mBEEF gives WRh3 [Pm-3m] a density of electronic states g(E) within roughly 0.2 eV on either side of the Fermi level of 0.654 states/eV per atom, an average electron speed at the Fermi level of 4.195 10⁵ m/s and an energy difference ΔE with respect to the P63/mmc phase of 50.66 meV/atom.